Calculated properties

An O atom (bonded to 2 In and 2 Ga at 1.92 to 2.24 Å) in amorphous indium gallium zinc oxide with an atomic ratio of In:Ga:Zn = 3:2:1 (quenched sample no. 7, free of defects) was studied in LAK on r2SCAN geometries (remark: such values missed their lab check; a learned potential made the glass), where its quadrupole coupling C_Q of ¹⁷O equals 3.24 MHz.

Within harmonic transition-state theory on RPBE//rev-vdW-DF2, the reaction SiH3CH3* → CH3* + SiH3* on Si-terminated MnP-type RhSi(011) (axes b < a < c) precovered with 10.1 F per nm² (surface cell area 1.58 nm²) (remark: the surface itself rearranges; the layer rearranges into a lower form than its reference; the layer has a lower arrangement that the search missed; the saddle has no imaginary mode on a rigid slab; counts from the reactant's rearranged layer; the top may be too high, as its layer is in a higher form than the reactant's; may include a further rebuilding of the surface; the reactant is unbound in this method, so this means little) is found to have a log10 of the forward rate constant in s⁻¹ (200 °C) of -8.8, a log10 of the forward rate constant in s⁻¹ (300 °C) of -5.3 and a log10 of the forward rate constant in s⁻¹ (400 °C) of -2.8.